Simulation summary

1. solid Ga2(C10H22N2O2)(Me)4 (C10H22N2O2 has SMILES CC(C)(C)N([O-])CCN([O-])C(C)(C)C), molecular crystal, sp. gr. C2/c, Z(primitive) = 2: r²SCAN+rVV10//rev-vdW-DF2 (remark: the same calculation in rev-vdW-DF2 missed its lab check on differences between like compounds) static sublimation energy without vibrational contributions 120.5 kJ/mol, estimated sublimation enthalpy ΔH_sub at 298 K (static ΔE_sub − 2RT) 115.5 kJ/mol
2. solid Zr(C17H29)(C7H7) (C17H29 has SMILES CC(C)c1c[c-](C(C)C)c(C(C)C)c1C(C)C, C7H7 has SMILES C1=CC=C[CH-]C=C1), molecular crystal, sp. gr. P21/c, Z(primitive) = 4: PBE0-D4//rev-vdW-DF2 (remark: the same calculation in rev-vdW-DF2 missed its lab check on differences between like compounds) static sublimation energy without vibrational contributions 110.1 kJ/mol, estimated sublimation enthalpy ΔH_sub at 298 K (static ΔE_sub − 2RT) 105.1 kJ/mol, DFT-D4 dispersion term in the electronic sublimation energy 125.9 kJ/mol
3. solid Zr(C14H24N)(C7H7) (C14H24N has SMILES Cc1c(C(C)(C)C)[n-]c(C(C)(C)C)c1C, C7H7 has SMILES C1=CC=C[CH-]C=C1), molecular solid, SG P212121, 4 f.u./primitive cell: r²SCAN-D4//rev-vdW-DF2 (remark: the same calculation in rev-vdW-DF2 missed its lab check on differences between like compounds) static sublimation energy without vibrational contributions 109.4 kJ/mol, estimated sublimation enthalpy ΔH_sub at 298 K (static ΔE_sub − 2RT) 104.5 kJ/mol, DFT-D4 dispersion term in the electronic sublimation energy 75.1 kJ/mol
4. sublimation Al6(C3H7N)6H6(s) → Al6(C3H7N)6H6(g) (C3H7N has SMILES CC(C)[N-2]), molecular crystal, sp. gr. P-1, Z(primitive) = 4: r²SCAN+rVV10//rev-vdW-DF2 (remark: the same calculation in rev-vdW-DF2 missed its lab check on differences between like compounds) static sublimation energy without vibrational contributions 147.8 kJ/mol, estimated sublimation enthalpy ΔH_sub at 298 K (static ΔE_sub − 2RT) 142.8 kJ/mol
5. sublimation In2(dmap)2(Me)4(s) → In2(dmap)2(Me)4(g), molecular crystal in P21/c with Z = 4 in the primitive cell, ordered approximant of a disordered structure: rev-vdW-DF2 (remark: this method missed its lab check on differences between like compounds; this functional's sublimation energies depend on the pseudopotentials) static sublimation energy without vibrational contributions 123.4 kJ/mol, estimated sublimation enthalpy ΔH_sub at 298 K (static ΔE_sub − 2RT) 118.4 kJ/mol, cohesive energy of the crystal relative to unrelaxed molecules 126.6 kJ/mol, energy of the gas-phase optimised molecule relative to the isolated molecule in its crystal conformation -3.2 kJ/mol
6. solid Sn(PMe3)2Cl4, molecular crystal, space group P21/c, 2 formula units per primitive cell: r²SCAN+rVV10//rev-vdW-DF2 (remark: the same calculation in rev-vdW-DF2 missed its lab check on differences between like compounds) static sublimation energy without vibrational contributions 157.7 kJ/mol, molar enthalpy of sublimation at T = 298 K 152.4 kJ/mol
7. sublimation 2 Sn(Me)3(OH)(s) → Sn2C6H20O2(g), chain structure, space group P21, an ordered model of a disordered crystal: PBE0-D4//rev-vdW-DF2 (remark: the same calculation in rev-vdW-DF2 missed its lab check on differences between like compounds) static sublimation energy without vibrational contributions 152.8 kJ/mol, molar enthalpy of sublimation at T = 298 K 144.8 kJ/mol
8. solid Zr(C11H19NSi)Cl2 (C11H19NSi has SMILES CC(C)(C)[N-][Si](C)(C)c1ccc[cH-]1), P-1 molecular crystal, 2 f.u. per primitive unit cell, hypothetical packing using the Ti analogue as template, disorder reduced to one ordered configuration: r²SCAN+rVV10//rev-vdW-DF2 (remark: the same calculation in rev-vdW-DF2 missed its lab check on differences between like compounds) static sublimation energy without vibrational contributions 106.2 kJ/mol, estimated sublimation enthalpy ΔH_sub at 298 K (static ΔE_sub − 2RT) 101.2 kJ/mol
9. solid In(C5H7O3)3 (C5H7O3 has SMILES COC(=O)C=C(C)[O-]), hypothetical P-1 molecular crystal with 2 formula units in the primitive cell, packing taken from the Al analog: rev-vdW-DF2 (remark: this method missed its lab check on differences between like compounds; this functional's sublimation energies depend on the pseudopotentials) static sublimation energy without vibrational contributions 141.6 kJ/mol, estimated sublimation enthalpy ΔH_sub at 298 K (static ΔE_sub − 2RT) 136.7 kJ/mol, cohesive energy of the crystal relative to unrelaxed molecules 151.0 kJ/mol, energy of the gas-phase optimised molecule relative to the isolated molecule in its crystal conformation -9.3 kJ/mol
10. solid Ga(iPr-amd)3, molecular crystal, space group R3, 1 formula unit per primitive cell, hypothetical packing copied from the In analogue, an ordered model of a disordered crystal: rev-vdW-DF2 (remark: this method missed its lab check on differences between like compounds; this functional's sublimation energies depend on the pseudopotentials) static sublimation energy without vibrational contributions 145.4 kJ/mol, molar enthalpy of sublimation at T = 298 K 142.0 kJ/mol, cohesive energy of the crystal relative to unrelaxed molecules 151.0 kJ/mol, energy of the gas-phase optimised molecule relative to the isolated molecule in its crystal conformation -5.6 kJ/mol
11. sublimation Fe2(C4H14NSi2)4(s) → Fe2(C4H14NSi2)4(g) (C4H14NSi2 has SMILES C[SiH](C)[N-][SiH](C)C), molecular solid, P-1, 1 f.u. per primitive cell: rev-vdW-DF2 (remark: this method missed its lab check on differences between like compounds; the crystal's bond lengths may be wrong, to judge by measurements; this functional's sublimation energies depend on the pseudopotentials) static sublimation energy without vibrational contributions 167.9 kJ/mol, estimated sublimation enthalpy ΔH_sub at 298 K (static ΔE_sub − 2RT) 162.9 kJ/mol, cohesive energy of the crystal relative to unrelaxed molecules 186.2 kJ/mol, energy of the gas-phase optimised molecule relative to the isolated molecule in its crystal conformation -18.4 kJ/mol
12. solid Ga(C6H14PSe2)3 (C6H14PSe2 has SMILES CC(C)P(=[Se])([Se-])C(C)C), molecular crystal, sp. gr. P21/c, Z(primitive) = 4: PBE0-D4//rev-vdW-DF2 (remark: the same calculation in rev-vdW-DF2 missed its lab check on differences between like compounds; the molecule's bonding changes as it leaves the crystal) static sublimation energy without vibrational contributions 187.8 kJ/mol, estimated sublimation enthalpy ΔH_sub at 298 K (static ΔE_sub − 2RT) 182.8 kJ/mol, DFT-D4 dispersion term in the electronic sublimation energy 199.6 kJ/mol
13. solid Zr(C5H5)2(Me)Cl, molecular crystal in P21/c with Z = 4 in the primitive cell, ordered approximant of a disordered structure: r²SCAN-D4//rev-vdW-DF2 (remark: the same calculation in rev-vdW-DF2 missed its lab check on differences between like compounds) static sublimation energy without vibrational contributions 90.2 kJ/mol, estimated sublimation enthalpy ΔH_sub at 298 K (static ΔE_sub − 2RT) 85.3 kJ/mol, DFT-D4 dispersion term in the electronic sublimation energy 50.3 kJ/mol
14. solid Ag(C10H10F7O2)(PEt3) (C10H10F7O2 has SMILES CC(C)(C)C(=O)C=C([O-])C(F)(F)C(F)(F)C(F)(F)F), molecular crystal, space group Pbcn, 8 formula units per primitive cell: rev-vdW-DF2 (remark: this method missed its lab check on differences between like compounds; this functional's sublimation energies depend on the pseudopotentials) static sublimation energy without vibrational contributions 140.8 kJ/mol, molar enthalpy of sublimation at T = 298 K 137.2 kJ/mol, cohesive energy of the crystal relative to unrelaxed molecules 156.1 kJ/mol, energy of the gas-phase optimised molecule relative to the isolated molecule in its crystal conformation -15.2 kJ/mol
15. solid In(C17H30N3)(Me)2 (C17H30N3 has SMILES C1CCC(N=C([N-]C2CCCCC2)N2CCCC2)CC1), molecular crystal, space group Pbcn, 4 formula units per primitive cell, hypothetical packing copied from the Al analogue: r²SCAN+rVV10//rev-vdW-DF2 (remark: the same calculation in rev-vdW-DF2 missed its lab check on differences between like compounds; the real compound may be bridged, and far less volatile) static sublimation energy without vibrational contributions 154.4 kJ/mol, estimated sublimation enthalpy ΔH_sub at 298 K (static ΔE_sub − 2RT) 149.4 kJ/mol
16. solid Ir(C6H8)(C5H4Me) (C6H8 has SMILES C1=CCCC=C1), molecular crystal, sp. gr. P21/c, Z(primitive) = 4: PBE0-D4//rev-vdW-DF2 (remark: the same calculation in rev-vdW-DF2 missed its lab check on differences between like compounds) static sublimation energy without vibrational contributions 94.5 kJ/mol, molar enthalpy of sublimation at T = 298 K 88.9 kJ/mol, DFT-D4 dispersion term in the electronic sublimation energy 104.6 kJ/mol
17. solid Sn(tBu)Cl3, molecular crystal, space group P21/m, 2 formula units per primitive cell: r²SCAN+rVV10//rev-vdW-DF2 (remark: the same calculation in rev-vdW-DF2 missed its lab check on differences between like compounds) static sublimation energy without vibrational contributions 87.9 kJ/mol, molar enthalpy of sublimation at T = 298 K 83.4 kJ/mol
18. sublimation 1/2 Y2(C4H14NSi2)6(s) → YC12H42N3Si6(g) (C4H14NSi2 has SMILES C[SiH](C)[N-][SiH](C)C), molecular crystal, sp. gr. P-1, Z(primitive) = 2: PBE0-D4//rev-vdW-DF2 (remark: the same calculation in rev-vdW-DF2 missed its lab check on differences between like compounds) static sublimation energy without vibrational contributions 160.5 kJ/mol, molar enthalpy of sublimation at T = 298 K 153.1 kJ/mol
19. the sublimation 1/2 Ga2(NiPr2)2H4(s) → GaC6H16N(g), molecular crystal, space group C2/c, 2 formula units per primitive cell, hypothetical packing copied from the Al analogue: rev-vdW-DF2 (remark: this method missed its lab check on differences between like compounds; this functional's sublimation energies depend on the pseudopotentials) static sublimation energy without vibrational contributions 123.2 kJ/mol, molar enthalpy of sublimation at T = 298 K 116.6 kJ/mol
20. solid Zr(C16H20)(BH4)2 (C16H20 has SMILES CC(C)(c1ccc[cH-]1)C(C)(C)c1ccc[cH-]1), molecular crystal, sp. gr. P-1, Z(primitive) = 2: r²SCAN+rVV10//rev-vdW-DF2 (remark: the same calculation in rev-vdW-DF2 missed its lab check on differences between like compounds) static sublimation energy without vibrational contributions 134.0 kJ/mol, estimated sublimation enthalpy ΔH_sub at 298 K (static ΔE_sub − 2RT) 129.1 kJ/mol
21. the sublimation In2(C6H12NO)2(Me)4(s) → In2(C6H12NO)2(Me)4(g) (C6H12NO has SMILES CC([O-])=NC(C)(C)C), molecular crystal, space group P-1, hypothetical packing copied from the Al analogue: PBE0-D4//rev-vdW-DF2 (remark: the same calculation in rev-vdW-DF2 missed its lab check on differences between like compounds) static sublimation energy without vibrational contributions 109.6 kJ/mol, molar enthalpy of sublimation at T = 298 K 102.6 kJ/mol, DFT-D4 dispersion term in the electronic sublimation energy 127.3 kJ/mol
22. solid Hf(hmds)2Cl2, molecular crystal, space group P212121, 4 formula units per primitive cell, hypothetical packing copied from the Ti analogue: rev-vdW-DF2 (remark: this method missed its lab check on differences between like compounds; the real compound may be bridged, and far less volatile; this functional's sublimation energies depend on the pseudopotentials) static sublimation energy without vibrational contributions 119.1 kJ/mol, estimated sublimation enthalpy ΔH_sub at 298 K (static ΔE_sub − 2RT) 114.1 kJ/mol, cohesive energy of the crystal relative to unrelaxed molecules 125.1 kJ/mol, energy of the gas-phase optimised molecule relative to the isolated molecule in its crystal conformation -6.0 kJ/mol
23. the sublimation Rh2(C11H19N2)4(s) → Rh2(C11H19N2)4(g) (C11H19N2 has SMILES CC(C)(C)c1cc(C(C)(C)C)[n-]n1), molecular crystal, space group C2/c, 2 formula units per primitive cell: r²SCAN+rVV10//rev-vdW-DF2 (remark: the same calculation in rev-vdW-DF2 missed its lab check on differences between like compounds) static sublimation energy without vibrational contributions 186.8 kJ/mol, molar enthalpy of sublimation at T = 298 K 184.2 kJ/mol
24. sublimation Zn2(C10H12NO)2(Et)2(s) → Zn2(C10H12NO)2(Et)2(g) (C10H12NO has SMILES CC(C)N=c1cccccc1[O-]), molecular solid, P-1, 1 f.u. per primitive cell: PBE0-D4//rev-vdW-DF2 (remark: the same calculation in rev-vdW-DF2 missed its lab check on differences between like compounds) static sublimation energy without vibrational contributions 163.5 kJ/mol, estimated sublimation enthalpy ΔH_sub at 298 K (static ΔE_sub − 2RT) 158.5 kJ/mol, DFT-D4 dispersion term in the electronic sublimation energy 179.0 kJ/mol
25. solid Zr(C8H13O3)4 (C8H13O3 has SMILES CC([O-])=CC(=O)OC(C)(C)C), molecular crystal, sp. gr. I41/a, Z(primitive) = 2: rev-vdW-DF2 (remark: this method missed its lab check on differences between like compounds; this functional's sublimation energies depend on the pseudopotentials) static sublimation energy without vibrational contributions 198.4 kJ/mol, molar enthalpy of sublimation at T = 298 K 194.2 kJ/mol, cohesive energy of the crystal relative to unrelaxed molecules 203.1 kJ/mol, energy of the gas-phase optimised molecule relative to the isolated molecule in its crystal conformation -4.6 kJ/mol
26. solid Ta(NMe2)4Cl, molecular crystal, sp. gr. P21/c, Z(primitive) = 4: rev-vdW-DF2 (remark: this method missed its lab check on differences between like compounds; this functional's sublimation energies depend on the pseudopotentials) static sublimation energy without vibrational contributions 103.7 kJ/mol, estimated sublimation enthalpy ΔH_sub at 298 K (static ΔE_sub − 2RT) 98.8 kJ/mol, cohesive energy of the crystal relative to unrelaxed molecules 107.1 kJ/mol, energy of the gas-phase optimised molecule relative to the isolated molecule in its crystal conformation -3.4 kJ/mol
27. sublimation Cu2(C9H18N2)2(OtBu)2(s) → Cu2(C9H18N2)2(OtBu)2(g) (C9H18N2 has SMILES CC(C)N1[C-]=[N+](C(C)C)CC1), molecular crystal, sp. gr. P21/c, Z(primitive) = 2: r²SCAN+rVV10//rev-vdW-DF2 (remark: the same calculation in rev-vdW-DF2 missed its lab check on differences between like compounds) static sublimation energy without vibrational contributions 187.8 kJ/mol, estimated sublimation enthalpy ΔH_sub at 298 K (static ΔE_sub − 2RT) 182.9 kJ/mol
28. solid Hf(C5H5)2(CH6B)2 (CH6B has SMILES [BH3-]C), molecular crystal, space group Pna21, 4 formula units per primitive cell, hypothetical packing copied from the Zr analogue: r²SCAN+rVV10//rev-vdW-DF2 (remark: the same calculation in rev-vdW-DF2 missed its lab check on differences between like compounds) static sublimation energy without vibrational contributions 120.6 kJ/mol, estimated sublimation enthalpy ΔH_sub at 298 K (static ΔE_sub − 2RT) 115.6 kJ/mol
29. bulk solid RhF6, molecular crystal, space group Pnma, 4 formula units per primitive cell, hypothetical packing copied from the Ir analogue: PBE0-D4//rev-vdW-DF2 (remark: the same calculation in rev-vdW-DF2 missed its lab check on differences between like compounds) static sublimation energy without vibrational contributions 37.6 kJ/mol, molar enthalpy of sublimation at T = 298 K 32.7 kJ/mol, DFT-D4 dispersion term in the electronic sublimation energy 43.6 kJ/mol
30. solid C3H9B (SMILES CB(C)C), molecular crystal, space group C2/c, 4 formula units per primitive cell: r²SCAN+rVV10//rev-vdW-DF2 (remark: the same calculation in rev-vdW-DF2 missed its lab check on differences between like compounds; the volume may be wrong, to judge by measurements) static sublimation energy without vibrational contributions 36.5 kJ/mol, molar enthalpy of sublimation at T = 298 K 31.2 kJ/mol
31. solid Zn(C19H27N2)(Me) (C19H27N2 has SMILES c1ccc([N-]C2CCCCC2)c(=NC2CCCCC2)cc1), molecular crystal, sp. gr. P-1, Z(primitive) = 4: PBE0-D4//rev-vdW-DF2 (remark: the same calculation in rev-vdW-DF2 missed its lab check on differences between like compounds) static sublimation energy without vibrational contributions 124.0 kJ/mol, estimated sublimation enthalpy ΔH_sub at 298 K (static ΔE_sub − 2RT) 119.0 kJ/mol, DFT-D4 dispersion term in the electronic sublimation energy 145.4 kJ/mol
32. formation of TaCl4F(g) from 1/4 Ta4Cl16F4(s), molecular solid, I-4, 1 f.u. per primitive cell: r²SCAN+rVV10//rev-vdW-DF2 (remark: the same calculation in rev-vdW-DF2 missed its lab check on differences between like compounds) static sublimation energy without vibrational contributions 102.9 kJ/mol, molar enthalpy of sublimation at T = 298 K 98.3 kJ/mol